DFT results

Task: estimate the PBE+U fit to orders, Monte Carlo result for NaCrCl3 (space group Cc) (transition: Curie).
Answer: Curie temperature TC by total-energy mapping 71 K

Q: What does r²SCAN+U fit to orders, Monte Carlo give for Ac2NiMnO6 (space group Fm-3m) (transition: Curie)?
A: The Curie temperature TC by total-energy mapping is 347 K.

Task: estimate the r²SCAN fit to orders, Monte Carlo result for MnPO4 (space group C2/c).
Answer: Curie temperature TC by total-energy mapping 27 K

Q: What does r²SCAN+rVV10 fit to orders, Monte Carlo give for CrVF6 (space group R-3) (transition: Curie)?
A: The Curie temperature TC by total-energy mapping is 46 K.

Q: What does r²SCAN+U+rVV10 fit to orders, Monte Carlo give for FeF2 (space group C2/m) (transition: Curie)?
A: The Curie temperature TC by total-energy mapping is 71 K.
In experiments on FeF2 (amorphous), the Curie temperature is 21 K.

Task: estimate the r²SCAN fit to orders, Monte Carlo result for NaCuFe2S4 (space group Pc) (transition: Curie).
Answer: Curie temperature TC by total-energy mapping 1018 K

Task: estimate the r²SCAN fit to orders, Monte Carlo result for PdPtF6 (space group R-3) (transition: Curie).
Answer: Curie temperature TC by total-energy mapping 52 K
In the lab, it shows a Curie temperature of 25 K.

Q: What does r²SCAN+U+rVV10 fit to orders, Monte Carlo give for tetragonal rutile VO2?
A: The Curie temperature TC by total-energy mapping is 72 K.

Q: What does r²SCAN+rVV10 fit to orders, Monte Carlo give for CrTeI (space group I41md) (transition: Curie)?
A: The Curie temperature TC by total-energy mapping is 278 K.

Task: estimate the r²SCAN+U fit to orders, Monte Carlo result for perovskite PrMnO3.
Answer: Curie temperature TC by total-energy mapping 431 K
Measurements on PrMnO3 (Pnma) find a Curie temperature of 80 K (perovskite, off-stoichiometric, about 23% of Mn as Mn4+).

Task: estimate the r²SCAN+rVV10 fit to orders, Monte Carlo result for CrWF6 (space group R-3).
Answer: Curie temperature TC by total-energy mapping 111 K

Q: What does r²SCAN+U fit to orders, Monte Carlo give for NaMnCrBr6 (space group F-43m) (transition: Curie)?
A: The Curie temperature TC by total-energy mapping is 267 K.

Q: What does PBE+U fit to orders, Monte Carlo give for V2O3F (space group Pc) (transition: Curie)?
A: The Curie temperature TC by total-energy mapping is 138 K.

Q: What does r²SCAN+U fit to orders, Monte Carlo give for CoMnFe2O6 (space group R3) (transition: Curie)?
A: The Curie temperature TC by total-energy mapping is 526 K.

Task: estimate the r²SCAN fit to orders, Monte Carlo result for Ba2CrRuO6 (space group P63mc) (transition: Curie).
Answer: Curie temperature TC by total-energy mapping 634 K

Q: What does r²SCAN fit to orders, Monte Carlo give for KNiCrF6 (space group F-43m) (transition: Curie)?
A: The Curie temperature TC by total-energy mapping is 120 K.

Q: What does r²SCAN+U fit to orders, Monte Carlo give for MnF3 (space group C2/c)?
A: The Curie temperature TC by total-energy mapping is 141 K.

Q: What does r²SCAN+U fit to orders, Monte Carlo give for CrVO4 (space group P43) (transition: Curie)?
A: The Curie temperature TC by total-energy mapping is 67 K.

Q: What does r²SCAN+U fit to orders, Monte Carlo give for monoclinic double perovskite Lu2NiMnO6 (transition: Curie)?
A: The Curie temperature TC by total-energy mapping is 86 K.
As measured, it has a Curie temperature of 45 K.

Task: estimate the r²SCAN+U fit to orders, Monte Carlo result for NaV2F6 (space group P312).
Answer: Curie temperature TC by total-energy mapping 63 K

Task: estimate the r²SCAN+U fit to orders, Monte Carlo result for Fe5Ti3O12 (space group P1) (transition: Curie).
Answer: Curie temperature TC by total-energy mapping 270 K

Q: What does r²SCAN+U fit to orders, Monte Carlo give for FeRhF6 (space group R-3)?
A: The Curie temperature TC by total-energy mapping is 25 K.

Task: estimate the r²SCAN+U fit to orders, Monte Carlo result for NiCrO(PO4) (space group C2/c) (transition: Curie).
Answer: Curie temperature TC by total-energy mapping 31 K

Task: estimate the r²SCAN+U fit to orders, Monte Carlo result for MnFe2O4 (space group Imma) (transition: Curie).
Answer: Curie temperature TC by total-energy mapping 785 K
Experiment gives MnFe2O4 (Fd-3m) a Curie temperature of 575 K.

Q: What does r²SCAN+U fit to orders, Monte Carlo give for TiVF6 (space group P21/c)?
A: The Curie temperature TC by total-energy mapping is 62 K.

Task: estimate the r²SCAN+U fit to orders, Monte Carlo result for MnVO3 (space group Cmcm) (transition: Curie).
Answer: Curie temperature TC by total-energy mapping 72 K
As measured, MnVO3 (triclinic ilmenite (phase I), P-1) has a Curie temperature of 70 K.

Q: What does r²SCAN fit to orders, Monte Carlo give for RbCr5Se8 (space group C2/m)?
A: The Curie temperature TC by total-energy mapping is 156 K.

Q: What does r²SCAN+U fit to orders, Monte Carlo give for Rb4Mn3F11 (space group P4mm) (transition: Curie)?
A: The Curie temperature TC by total-energy mapping is 48 K.

Task: estimate the r²SCAN+U fit to orders, Monte Carlo result for LuMgV2O6 (space group P1).
Answer: Curie temperature TC by total-energy mapping 104 K

Q: What does r²SCAN+U fit to orders, Monte Carlo give for RbCrCl3 (space group I4/mcm) (transition: Curie)?
A: The Curie temperature TC by total-energy mapping is 213 K.

Task: estimate the r²SCAN+U fit to orders, Monte Carlo result for NiCoMnF6 (space group P-31c) (transition: Curie).
Answer: Curie temperature TC by total-energy mapping 96 K

Task: estimate the r²SCAN+U fit to orders, Monte Carlo result for Bi2NiMnO6 (space group R3).
Answer: Curie temperature TC by total-energy mapping 149 K
Experiment gives Bi2NiMnO6 (double perovskite) a Curie temperature of 140 K (bulk, high-pressure phase).